First-principles data

Within B1WC, copper gallium telluride (CuGaTe2) in P-4m2, tetragonal is found to have a calculated VBM–CBM gap of 0.75 eV. When CuGaTe2 (phase not stated) is measured, the band gap is 1.23 eV (298 K, direct).
AgAuGa8 in C222, orthorhombic was studied in rVV10, where its calculated VBM–CBM gap equals 0.00 eV.
ordered GaTe0.625Se0.375 in Pm, monoclinic (Pm order with 47% unlike pairs) was studied in r²SCAN+D3(BJ), where its total energy with respect to the Pm configuration with 36% unlike-atom pairs equals -6.430 meV/atom.
Within GGA-PBEsol, CoPtCu6 in P-6m2, hexagonal (on the lattice of CoPtNi6) is found to have a bulk modulus K of 251 GPa.
Within PET-OMat-S (machine-learned potential), W3Co2Al3 in P-62m, hexagonal is found to have a formation energy from the elements of -0.02 eV per atom.
Within revTPSS, Zr2HfPdSi4 in Pm, monoclinic (+1.2% uniaxial strain along [100]) is found to have an electronic density of states near the Fermi level (within about 0.2 eV) of 0.502 states/eV per atom.
1T-titanium ditelluride (-0.5% uniaxial strain along [11-20]) was studied in r²SCAN+D3(BJ), where its electronic density of states near the Fermi level (within about 0.2 eV) equals 0.423 states/eV per atom, its average vF equals 4.068 10⁵ m/s, its strain energy equals 0.143 meV/atom and its tension-positive uniaxial stress equals -0.351 GPa.
Ba4CuAuSb2 in P4/mmm was studied in PET-OMat-S (machine-learned potential), where its bulk modulus K equals 29 GPa.
CaPdAg in Imma was studied in HISS, where its electronic density of states near the Fermi level (within about 0.2 eV) equals 0.265 states/eV per atom.
Within r²SCAN, H-type lanthanum disilicate in P-1, triclinic (+1.6% uniaxial strain along [010]) is found to have a lowest q = 0 optical phonon frequency ν_opt (minus sign if imaginary) of 46.97 cm-1, an average ε∞ of 3.436 and a directionally averaged long-wavelength refractive index of 1.854. In the lab, unstrained La2Si2O7 (phase not stated) shows a refractive index of 1.762 (at 589 nm, greatest principal value).
PtZn2Ga in P6_3/mmc, hexagonal was studied in DFT-LDA (remark: doubtful: it includes the strain energy of another functional's geometry), where its formation energy from the elements equals -0.40 eV per atom.
HfZrTaO6 in I4mm, tetragonal was studied in MACE-MPA-0 (machine-learned potential), where its formation energy from the elements equals -3.23 eV per atom.
Within DFT-LDA, TeSe2 in R-3m, rhombohedral is found to have a calculated VBM–CBM gap of 0.00 eV.
Within r²SCAN+D3(BJ), CCl3F3Si in C2/m, monoclinic (remark: doubtful) is found to have a reciprocal of the direction-averaged inverse hole effective mass of 2.677 mₑ.
Within r²SCAN+D3(BJ)-ATM, ZrMoSi2C4 in P3m1, trigonal (P3m1 order with 10% unlike pairs) is found to have a formation energy from the elements of 0.00 eV per atom.
ZnGaNO in Pca2_1, orthorhombic (+3% uniaxial strain along [100]) was studied in r²SCAN, where its calculated minimum direct band gap equals 1.613 eV.